First-principles data

## amorphous In-Zn mixed oxide with a molar In-to-Zn ratio of 1:2, O atom (bonded to 3 Zn; to 1 In and 3 Zn without the defect; 3.13 Å from the defect) at interstitial H (charge -1; as H on metal; nearest metals Zn at 1.6 Å, Zn at 1.7 Å, Zn at 3.2 Å, Zn at 3.2 Å and Zn at 3.2 Å)
HSE06 on r2SCAN geometries results
remark: such values missed their lab check; a learned potential made the glass; usually not the lowest form at this charge
C_Q(¹⁷O): 4.00 MHz

## amorphous 2:1:3 indium-gallium-zinc oxide, O atom (bonded to 2 In and 2 Zn at 1.96 to 2.27 Å), quenched structure 5, no defects
LAK on r2SCAN geometries results
remark: such values missed their lab check; a learned potential made the glass
C_Q(¹⁷O): 3.12 MHz

## amorphous In-Ga mixed oxide with a molar In-to-Ga ratio of 1:2, O atom (bonded to 1 In and 2 Ga; 3.83 Å from the defect) at an O vacancy (charge +2; the missing O was bonded to 1 In and 2 Ga; nearest metals Ga at 1.7 Å, Ga at 2.0 Å, In at 2.5 Å, Ga at 3.0 Å and Ga at 3.0 Å)
LAK on r2SCAN geometries results
remark: such values missed their lab check; a learned potential made the glass
C_Q(¹⁷O): 4.61 MHz

## amorphous Ga-Zn mixed oxide with a molar Ga-to-Zn ratio of 2:1, O atom (bonded to 3 Ga; 3.10 Å from the defect) at an O vacancy with one H 2.6 Å away (charge -1; as H on metal; the missing O was bonded to 3 Ga; the metals nearest to the vacant site are Ga at 1.4 Å, Ga at 1.6 Å, Ga at 2.2 Å, Ga at 3.4 Å and Zn at 3.4 Å)
r²SCAN results
remark: such values missed their lab check; a learned potential made the glass; metals trap two of the electrons
C_Q(¹⁷O): 6.03 MHz
quadrupolar asymmetry: 0.16

## amorphous 2:3:1 indium-gallium-zinc oxide, O atom (bonded to 2 In and 1 Ga at 1.82 to 2.17 Å), quenched structure 3, no defects
r2SCAN with semicore states results
remark: such values missed their lab check; a learned potential made the glass
C_Q(¹⁷O): 4.54 MHz

## amorphous Ga-Zn mixed oxide with a molar Ga-to-Zn ratio of 1:1, O atom (bonded to 2 Ga and 1 Zn; 3.23 Å from the defect) at an O vacancy (charge 0; the missing O was bonded to 1 Ga and 3 Zn; nearest metals Zn at 1.6 Å, Zn at 1.6 Å, Zn at 1.9 Å, Ga at 2.2 Å and Ga at 3.2 Å)
LAK on r2SCAN geometries results
remark: such values missed their lab check; a learned potential made the glass
C_Q(¹⁷O): 5.00 MHz

## amorphous 1:4:1 indium-gallium-zinc oxide, O atom (bonded to 1 In, 2 Ga and 1 Zn; 3.08 Å from the defect) at an O vacancy (charge 0; the missing O was bonded to 1 In and 3 Ga; nearest metals Ga at 1.5 Å, Ga at 2.0 Å, Ga at 2.4 Å, In at 2.5 Å and Ga at 3.2 Å)
HSE06 on r2SCAN geometries results
remark: such values missed their lab check; a learned potential made the glass
C_Q(¹⁷O): 2.82 MHz

## amorphous Ga-Zn oxide (Ga:Zn = 5:1), O atom (bonded to 2 Ga; 1.55 Å from the defect) at interstitial H (charge -1; as a hydroxyl; nearest metals Ga at 2.4 Å, Ga at 2.5 Å, Ga at 2.6 Å, Ga at 2.6 Å and Ga at 2.9 Å)
HSE06 on r2SCAN geometries results
remark: such values missed their lab check; a learned potential made the glass; metals trap two of the electrons; includes a lasting rearrangement of the glass
C_Q(¹⁷O): -4.96 MHz

## amorphous In-Ga mixed oxide with a molar In-to-Ga ratio of 1:1, O atom (bonded to 1 In and 2 Ga; 3.84 Å from the defect) at interstitial H (charge -1; as a hydroxyl; nearest metals Ga at 2.4 Å, In at 2.5 Å, In at 2.6 Å, Ga at 3.1 Å and In at 3.2 Å)
r²SCAN results
remark: such values missed their lab check; a learned potential made the glass; metals trap two of the electrons, and in HSE06 such forms are almost never as stable as charge +1; includes a lasting rearrangement of the glass
C_Q(¹⁷O): 3.86 MHz
quadrupolar asymmetry: 0.29

## amorphous 2:1:2 indium-gallium-zinc oxide, O atom (bonded to 3 In; 3.18 Å from the defect) at an O vacancy (charge 0; the missing O was bonded to 2 Ga and 1 Zn; nearest metals Ga at 1.3 Å, Zn at 1.9 Å, Ga at 2.7 Å, Zn at 2.8 Å and In at 3.4 Å)
LAK on r2SCAN geometries results
remark: such values missed their lab check; a learned potential made the glass; includes a lasting rearrangement of the glass
C_Q(¹⁷O): 4.29 MHz

## amorphous 3:2:1 indium-gallium-zinc oxide, O atom (bonded to 2 In and 1 Ga; 3.61 Å from the defect) at interstitial H (charge -1; as H on metal; nearest metals Zn at 1.8 Å, In at 1.8 Å, In at 2.7 Å, Zn at 3.3 Å and Zn at 3.3 Å)
r²SCAN results
remark: such values missed their lab check; a learned potential made the glass; usually not the lowest form at this charge
C_Q(¹⁷O): 5.34 MHz
quadrupolar asymmetry: 0.39

## amorphous InGaZnO4 (cooled at 3 K/ps), O atom (bonded to 2 Ga and 1 Zn; 2.33 Å from the defect) at an O vacancy with one H 4.4 Å away (charge +1; as H on metal; the missing O was bonded to 2 Ga and 1 Zn; the metals nearest to the vacant site are Ga at 1.8 Å, Ga at 2.0 Å, Zn at 2.7 Å, Zn at 2.9 Å and Zn at 3.2 Å)
LAK on r2SCAN geometries results
remark: such values missed their lab check; a learned potential made the glass; the sign means little, as η is near 1
C_Q(¹⁷O): -5.12 MHz

## amorphous In-Ga mixed oxide with a molar In-to-Ga ratio of 2:1, O atom (bonded to 3 In and 1 Ga at 1.90 to 2.30 Å), quenched structure 5, no defects
LAK on r2SCAN geometries results
remark: such values missed their lab check; a learned potential made the glass
C_Q(¹⁷O): 3.14 MHz

## amorphous In-Ga mixed oxide with a molar In-to-Ga ratio of 1:5, O atom (bonded to 3 Ga; to 4 Ga without the defect; 3.36 Å from the defect) at an O vacancy holding two H (charge 0; as two H on metals; the missing O was bonded to 1 In and 2 Ga; nearest metals Ga at 2.0 Å, In at 2.0 Å, Ga at 2.4 Å, Ga at 3.0 Å and Ga at 3.2 Å)
HSE06 on r2SCAN geometries results
remark: such values missed their lab check; a learned potential made the glass
C_Q(¹⁷O): 4.89 MHz

## amorphous In-Zn mixed oxide with a molar In-to-Zn ratio of 5:1, O atom (bonded to 3 In and 1 Zn at 2.04 to 2.24 Å), quenched structure 5, no defects
r2SCAN with semicore states results
remark: such values missed their lab check; a learned potential made the glass
C_Q(¹⁷O): 3.22 MHz

## amorphous 3:1:2 indium-gallium-zinc oxide, O atom (bonded to 3 In and 1 Ga; 3.32 Å from the defect) at interstitial H (charge +1; as a hydroxyl; nearest metals Zn at 2.5 Å, In at 2.5 Å, In at 2.8 Å, In at 2.9 Å and Ga at 2.9 Å)
LAK on r2SCAN geometries results
remark: such values missed their lab check; a learned potential made the glass
C_Q(¹⁷O): 3.12 MHz

## amorphous 1:1:2 indium-gallium-zinc oxide, O atom (bonded to 4 Zn at 1.93 to 2.06 Å), quenched structure 8, no defects
LAK on r2SCAN geometries results
remark: such values missed their lab check; a learned potential made the glass
C_Q(¹⁷O): -2.53 MHz

## amorphous 1:3:6 indium-gallium-zinc oxide, O atom (bonded to 1 Ga and 2 Zn at 1.84 to 1.97 Å), quenched structure 6, no defects
r2SCAN with semicore states results
remark: such values missed their lab check; a learned potential made the glass
C_Q(¹⁷O): 5.20 MHz

## amorphous In-Ga-Zn oxide (In:Ga:Zn = 10:1:1), O atom (bonded to 4 In; 3.88 Å from the defect) at an O vacancy (charge +2; the missing O was bonded to 3 In and 1 Ga; nearest metals Ga at 2.2 Å, In at 2.3 Å, In at 2.8 Å and Ga at 3.9 Å)
r²SCAN results
remark: such values missed their lab check; a learned potential made the glass; includes a lasting rearrangement of the glass
C_Q(¹⁷O): 2.98 MHz
quadrupolar asymmetry: 0.52

## amorphous In-Zn mixed oxide with a molar In-to-Zn ratio of 2:1, O atom (bonded to 3 In; 3.35 Å from the defect) at an O vacancy holding two H (charge 0; as two H on metals; the missing O was bonded to 4 In; nearest metals In at 1.7 Å, In at 2.4 Å, In at 2.4 Å, In at 2.8 Å and Zn at 3.7 Å)
LAK on r2SCAN geometries results
remark: such values missed their lab check; a learned potential made the glass; includes a lasting rearrangement of the glass
C_Q(¹⁷O): 5.64 MHz

## amorphous In-Ga mixed oxide with a molar In-to-Ga ratio of 3:1, O atom (bonded to 2 In and 2 Ga; 2.46 Å from the defect) at an O vacancy holding two H (charge +2; as one H on metal and a hydroxyl; the missing O was bonded to 3 In and 1 Ga; nearest metals Ga at 2.0 Å, In at 2.1 Å, In at 2.2 Å, In at 2.4 Å and In at 3.6 Å)
LAK on r2SCAN geometries results
remark: such values missed their lab check; a learned potential made the glass; the sign means little, as η is near 1
C_Q(¹⁷O): -3.09 MHz

## amorphous 2:1:1 indium-gallium-zinc oxide, O atom (bonded to 1 In, 1 Ga and 2 Zn; 3.40 Å from the defect) at interstitial H (charge -1; as H on metal; nearest metals In at 1.8 Å, In at 1.9 Å, Zn at 2.7 Å, Zn at 3.0 Å and In at 3.2 Å)
LAK on r2SCAN geometries results
remark: such values missed their lab check; a learned potential made the glass; usually not the lowest form at this charge
C_Q(¹⁷O): 3.60 MHz

## amorphous 3:1:1 indium-gallium-zinc oxide, O atom (bonded to 3 In and 1 Zn; 3.13 Å from the defect) at an O vacancy (charge 0; the missing O was bonded to 2 In and 1 Ga; nearest metals In at 1.4 Å, Ga at 1.8 Å, In at 2.9 Å, In at 3.3 Å and Zn at 3.5 Å)
HSE06 on r2SCAN geometries results
remark: such values missed their lab check; a learned potential made the glass; includes a lasting rearrangement of the glass
C_Q(¹⁷O): 2.71 MHz

## amorphous Ga-Zn mixed oxide with a molar Ga-to-Zn ratio of 1:5, O atom (bonded to 4 Zn; 3.10 Å from the defect) at interstitial H (charge +1; as a hydroxyl; nearest metals Zn at 2.4 Å, Zn at 2.5 Å, Zn at 2.6 Å, Zn at 2.6 Å and Ga at 2.8 Å)
HSE06 on r2SCAN geometries results
remark: such values missed their lab check; a learned potential made the glass
C_Q(¹⁷O): -2.05 MHz

## amorphous Ga2O3, O atom (bonded to 3 Ga; 3.00 Å from the defect) at an O vacancy (charge +2; the missing O was bonded to 4 Ga; nearest metals Ga at 2.1 Å, Ga at 2.1 Å, Ga at 2.3 Å, Ga at 2.4 Å and Ga at 3.1 Å)
r²SCAN results
remark: such values missed their lab check; a learned potential made the glass
C_Q(¹⁷O): 5.82 MHz
quadrupolar asymmetry: 0.51

## amorphous Ga-Zn oxide (Ga:Zn = 1:2), O atom (bonded to 1 Ga and 2 Zn; 3.95 Å from the defect) at interstitial H (charge +1; as a hydroxyl; nearest metals Zn at 2.2 Å, Ga at 2.5 Å, Zn at 2.5 Å, Zn at 2.9 Å and Ga at 3.0 Å)
r²SCAN results
remark: such values missed their lab check; a learned potential made the glass
C_Q(¹⁷O): 5.53 MHz
quadrupolar asymmetry: 0.45

## amorphous In-Ga-Zn oxide (In:Ga:Zn = 5:1:3), O atom (bonded to 3 In and 1 Zn at 1.98 to 2.41 Å), defect-free, quenched sample 5
r2SCAN with semicore states results
remark: such values missed their lab check; a learned potential made the glass
C_Q(¹⁷O): 2.54 MHz